Computed values

r2SCAN+rVV10 predicts that CsLiCl2 [P4/nmm] has a conduction-band effective mass of 0.44 mₑ.

r²SCAN predicts that lithium gadolinium osmium oxide (LiGd2OsO6) [P21/c] has a conduction-band effective mass of 13.00 mₑ.

r2SCAN+rVV10 predicts that S2Se2Te3Y4 [C2/m] has a conduction-band effective mass of 0.48 mₑ.

r2SCAN+rVV10 gives MgSc2I6 [C2/m] a conduction-band effective mass of 1.80 mₑ.

r2SCAN+rVV10 gives rubidium lithium uranium sulfide (Rb3LiU3S8) [R-3m] a conduction-band effective mass of 4.50 mₑ.

r2SCAN+rVV10 predicts that Br2CuI2In [P1] has a conduction-band effective mass of 0.43 mₑ.

r2SCAN+U predicts that barium vanadium oxide (Ba2VO4) [P21/c] has a conduction-band effective mass of 6.10 mₑ.

r2SCAN+rVV10 predicts that Cl2I4LiU [C2] has a conduction-band effective mass of 20.00 mₑ.